| Crystal | Case | Functional | Remark | Stable charge across the gap of amorphous InGaZn4O7 [e] |
|---|---|---|---|---|
| near-interfacial V_O defect containing 2 added H atoms, a-Al₂O₃ on a-InGaZn₄O₇ | a-Al₂O₃ side of interface 1, d = 1.9 Å | r²SCAN | one site in one model; shallow levels aren't counted; the passivant doesn't stay bonded at the defect; its depth differs with its charge | 4 |